Simulation summary

MgCrIrS4 (space group Imma), (101) surface
functional: r2SCAN
surface formation energy: 1.08 J/m^2

CdTe (space group P6_422, hexagonal)
functional: AMSET without the carriers' screening of phonons (r²SCAN's bands fitted to HSE06's, with spin-orbit coupling)
ratio of POP to total scattering rate for holes in the pristine crystal at T = 600 K: 96 %
best-to-worst-axis S²σ ratio at 600 K from AMSET, at the hole concentration that maximises the best-axis S²σ: 2.5
(S²σ)_max for hole doping along the highest-PF axis (AMSET, T = 600 K): 16.8 μW/(cm K²)
electrical conductivity σ computed with AMSET for 10¹⁹ cm⁻³ hole doping at 600 K: 37 S/cm
μ_h (p = 10¹⁹ cm⁻³, 600 K, AMSET): 23 cm² V⁻¹ s⁻¹

Sr4Dy4AgCu2AuTe6Se6 (space group Pm, monoclinic)
functional: r²SCAN+rVV10
atomic volume: 27.2 A^3/atom

Zr5BSb3 (space group P63/mcm)
functional: PBEsol
bulk modulus: 131 GPa